| compound | system | theory | remark | net Ni growth per cycle (100 °C) [atoms/nm²] | net Si growth per cycle (100 °C) [atoms/nm²] |
|---|---|---|---|---|---|
| thermal ALD of Ni2Si on Ni-terminated δ-Ni2Si(100) (axes b < a < c) from Ni(iPr-amd)2, then SiH2Cl2 | doses: 10 Pa for 2 s then 100 Pa for 10 s, with 5 s purges, iPr-amd: N,N'-diisopropylacetamidinate | a mean-field microkinetic model on optB88-vdW//rev-vdW-DF2 (worse than guessing on published processes) | this model missed its lab check; growth from the precursor alone may be false; the model has no sink for the precursor's carbon, so any that stays limits growth; some by-products' volatility is assumed; no growth of Ni2Si, with solid C favoured; that may be false, as this functional puts deposition too far uphill | 0.081 | 0.14 |